Simulation summary

compound & case & functional & remark & result \\
\hline
amorphous HfO2 with 6.7 OH per nm² & reaction C6H6O3P* + H* → C6H6 + HO3P* at a full inhibitor layer of phenylphosphonic acid (bound by PhPO3H2 + OH* → PC6H5O3* + H* + H2O; 3.3 per nm²), 1.19 nm² cell & transition-state theory on HSE06-D3(BJ)//r2SCAN+rVV10 & r2SCAN+rVV10 missed its lab check on layers' densities and losses; one patch of a glass that a learned potential made; other bonds change too; the loss may only thin the layer & log10 of the net rate per site in s⁻¹, ignoring competing reactions (150 °C) -19.7; log10 of the net rate per site in s⁻¹, ignoring competing reactions (250 °C) -13.4; log10 of the net rate per site in s⁻¹, ignoring competing reactions (350 °C) -9.2; log10 of the net rate per site in s⁻¹, ignoring competing reactions (450 °C) -6.1 \\
disordered RuO2 layer on Ru(0001), with 3.8 OH per nm² (a model of ruthenium's native oxide), carrying the product of O-H* + MoOF4 → O-MoOF3* + HF & reaction MoOF3* + H2 → MoHOF2* + HF, 1.57 nm² cell, gas at 10 Pa & transition-state theory on rev-vdW-DF2//r2SCAN+rVV10 & not checked against measurements; its electronic state is in doubt; one patch of a glass that a learned potential made & Arrhenius activation energy of the reaction from the adsorbed state (250 °C) 1.49 eV; log10 of the rate constant of the reaction from the adsorbed state in s⁻¹ (250 °C) -4.3; log10 of the reverse rate constant in s⁻¹ (250 °C) 8.3; log10 of the reaction probability per collision (250 °C) -17.1 \\
SiC (4H polytype, (0001) surface, one OH bound to each top Si) & methoxo(methyl)bis(methylcyclopentadienyl)hafnium adsorbed, 0.98 nm² cell, gas at 10 Pa & transition-state theory on rev-vdW-DF2//r2SCAN+rVV10 & not checked against measurements; on the hexagonally stacked one of this polytype's two terraces & log10 of the equilibrium fractional coverage by the intact molecule, ignoring reactions (250 °C) -9.0 \\
W (110), bare & bis(diethylamino)silane adsorbed on a full inhibitor layer of butanethiol (bound by BuSH → C4H9S* + ½ H2; 6.1 per nm²), 1.48 nm² cell, gas at 10 Pa & transition-state theory on r2SCAN+rVV10 & not checked against measurements; with estimated vibrations & log10 of the equilibrium fractional coverage by the intact molecule, ignoring reactions (250 °C) -11.2 \\
Si3N4 (amorphous, 4.3 F and 4.3 NH per nm² of surface) & reaction F* + Hf(MeCp)2Me(OMe) → OMe* + Hf(MeCp)2MeF (Hf(MeCp)2Me(OMe) = methoxo(methyl)bis(methylcyclopentadienyl)hafnium), 1.16 nm² cell, gas at 10 Pa & transition-state theory on optB88-vdW//r2SCAN+rVV10 & r2SCAN+rVV10 missed its lab check on sticking probabilities; a higher saddle may lie on the way; its edge-sharing tetrahedra may be unusually reactive; one patch of a glass that a learned potential made; the slab has a lower form & log10 of the net rate per site in s⁻¹, ignoring competing reactions (150 °C) -4.4; log10 of the net rate per site in s⁻¹, ignoring competing reactions (250 °C) -4.5; log10 of the net rate per site in s⁻¹, ignoring competing reactions (350 °C) -4.5; log10 of the net rate per site in s⁻¹, ignoring competing reactions (450 °C) -4.5 \\
amorphous MoO3 with 4.1 OH per nm² (a model of molybdenum's native oxide) & reaction O-H* + Ru(tmm)(CO)3 → O-Ru(CO)3(tmm·H)* (Ru(tmm)(CO)3 = tricarbonyl(trimethylenemethane)ruthenium) at a full inhibitor layer of butylphosphonic acid (bound by BuPO3H2 + OH* → PC4H10O3* + H2O; 3.4 per nm²), less one molecule per cell,, 1.46 nm² cell & optB88-vdW//r2SCAN+rVV10 & not checked against measurements; one patch of a glass that a learned potential made; the reference layer relaxed to a lower form & reaction energy (from the separated reactants to the adsorbed products) 0.61 eV \\
clean TiC(100) surface & reaction RuCp2 → Ru(C5H5)* + C5H5* (RuCp2 = bis(cyclopentadienyl)ruthenium), 1.21 nm² cell, gas at 10 Pa & transition-state theory on r2SCAN+rVV10 & this method missed its lab check on sticking probabilities; a lower path may exist; a structure isn't fully relaxed; the path was followed in a higher electronic state; with estimated vibrations & log10 of the prefactor of the reaction from the adsorbed state in s⁻¹ (250 °C) 12.2; log10 of the rate constant of the reaction from the adsorbed state in s⁻¹ (250 °C) -7.9 \\
Ru (0001), bare & tetrakis(dimethylamido)hafnium adsorbed on a full inhibitor layer of benzenethiol (bound by PhSH → C6H5S* + ½ H2; 1.9 per nm²), 1.57 nm² cell & r2SCAN+rVV10 & - & shortest distance from the molecule's Hf to an inhibitor's S 3.56 Å; height of the precursor's Hf above the undisturbed layer's top heavy atom 3.4 Å; net Bader charge of the adsorbed molecule 0.00 e \\
Si0.5Ge0.5(100):OH,H with OH on Si and H on Ge in each dimer, alternating sides along the row & bis(ethylcyclopentadienyl)ruthenium adsorbed on a full inhibitor layer of (dimethylamino)trimethylsilane (bound by SiMe3(NMe2) + H* → SiC3H9* + C2H7N; 3.3 per nm²), 1.22 nm² cell & transition-state theory on optB88-vdW//r2SCAN+rVV10 & not checked against measurements; one random arrangement of the alloy; with estimated vibrations & log10 of the rate constant of molecular desorption in s⁻¹ (150 °C) 10.6; log10 of the rate constant of molecular desorption in s⁻¹ (250 °C) 12.1; log10 of the rate constant of molecular desorption in s⁻¹ (350 °C) 13.0 \\
clean TiN(100) surface & reaction [CH3O]* + Ru(chd)(CO)3 → [CH3O]Ru(chd)(CO)2* + CO (Ru(chd)(CO)3 = tricarbonyl(1,3-cyclohexadiene)ruthenium) at a full inhibitor layer of trimethoxy(propyl)silane (bound by Si(nPr)(OMe)3 → SiC5H13O2* + CH3O*; 1.7 per nm²), less one molecule per cell,, 1.78 nm² cell, gas at 10 Pa & transition-state theory on optB88-vdW//r2SCAN+rVV10 & not checked against measurements; a spectator ligand has slipped on or left its metal; with estimated vibrations & log10 of the net rate per site in s⁻¹, ignoring competing reactions (150 °C) -23.1; log10 of the net rate per site in s⁻¹, ignoring competing reactions (250 °C) -19.2; log10 of the net rate per site in s⁻¹, ignoring competing reactions (350 °C) -16.6 \\
0.50 ML O/Mo(110) in the (2×1) phase (3-fold hollow sites) & bis(ethylcyclopentadienyl)ruthenium adsorbed on a full inhibitor layer of (dimethylamino)trimethylsilane (bound by SiMe3(NMe2) → SiC3H9* + C2H6N*; 1.1 per nm²), less one molecule per cell,, 1.82 nm² cell & r2SCAN+rVV10 & not checked against measurements & molecular adsorption energy (negative if bound) -1.12 eV \\
Cu (111), bare & (cyclopentadienyl)tris(dimethylamido)hafnium adsorbed on a full inhibitor layer of isopropanol (bound by iPrOH → C3H7O* + ½ H2; 3.4 per nm²), less one molecule per cell,, 1.48 nm² cell & rev-vdW-DF2//r2SCAN+rVV10 & not checked against measurements & molecular adsorption energy (negative if bound) -0.93 eV \\
Ir (111), bare & reaction MoCl5 → MoCl4* + Cl* at a full inhibitor layer of (dimethylamino)trimethylsilane (bound by SiMe3(NMe2) → SiC5H14N* + ½ H2; 1.9 per nm²), 1.59 nm² cell & rev-vdW-DF2//r2SCAN+rVV10 & not checked against measurements; the inhibitors move aside, over an unknown barrier & reaction energy (from the separated reactants to the adsorbed products) -2.13 eV \\
bare Co(0001) & reaction Ru(acac)3 → Ru(acac)2* + acac* (Ru(acac)3 = tris(acetylacetonato)ruthenium), 1.47 nm² cell & rev-vdW-DF2//r2SCAN+rVV10 & r2SCAN+rVV10 missed its lab check on barriers; crowded by its periodic images; from a constrained structure, not a true saddle; the adsorbed molecule has a nearly broken bond & activation barrier (from the adsorbed state) 0.42 eV \\
methylated amorphous SiO2 (a model of SiOCH), with 2.8 Si-CH3 and 1.4 OH per nm², carrying the product of O-H* + Ru(dmpd)2 → O-Ru(dmpd)* + Hdmpd & reaction Ru(dmpd)* + H2 → RuH(dmpd)* + H* (with that H on an atom that held the fragment), 1.45 nm² cell, gas at 10 Pa & transition-state theory on optB88-vdW//r2SCAN+rVV10 & not checked against measurements; one patch of a glass that a learned potential made; the precursor's own reaction is doubtful; the slab may have a lower form & log10 of the rate constant of the reaction from the adsorbed state in s⁻¹ (250 °C) 2.6 \\
amorphous Al2O3 with 7.2 OH/nm² after Ru(chd)(CO)3 → Ru(chd)(CO)2* + CO & reaction Ru(chd)(CO)2* + H2 → RuH(CO)2(chd·H)* (and then RuC8H10O2 leaves to the gas), 1.11 nm² cell, gas at 10 Pa & transition-state theory on optB88-vdW//r2SCAN+rVV10 & not checked against measurements; one patch of a glass that a learned potential made; the saddle covers only part of the step; the saddle may be that of another motion; the slab has a lower form; with estimated vibrations & log10 of the rate constant of the reaction from the adsorbed state in s⁻¹ (250 °C) 4.7 \\